{"compound": "LaRh2Zn4", "space_group": "P42/mnm", "method": "r2SCAN", "La 5d PDOS at E_F (states/eV/La atom)": 0.49, "La 4f PDOS at E_F (states/eV/La atom)": 0.063, "Rh 4d PDOS at E_F (states/eV/Rh atom)": 0.33, "Zn 3d PDOS at E_F (states/eV/Zn atom)": 0.009}